VB3 (C2/m, #12) by PBEsol → volume 7.6 Å³ per atom
CaPbSn2Te4 (Imma) by MACE-MPA-0 (machine-learned potential) → volume 33.9 Å³ per atom